Simulation summary

PET-OMAD-S (machine-learned potential) gives HfSi2N4 [Cc] a volume of 10.6 Å³/atom.

DFT-PBEsol predicts that YBiSbO4Br [I4/mmm] (+0.75% biaxial strain in the (001) plane) has a lattice constant a of 5.441 Å, a lattice constant c of 17.84 Å, a density of 7.087 g/cm³, a mean distance to the nearest neighbour of 2.327 Å, a shortest distance from Y to its first shell of neighbours of 2.362 Å and a longest distance from Y to its first shell of neighbours of 2.362 Å.

DFT-PBEsol gives trigonal InAlP₂ [P3m1] a transverse speed of sound in a polycrystal of 3.157 km/s and an elastic Debye temperature of 369.7 K.

RPBE predicts that hexagonal SiC (silicon carbide) [P6₃/mmc] has a density of states within about 0.2 eV of the Fermi level of 0.114 states/eV per atom and an energy relative to the R3m structure of 794.1 meV/atom.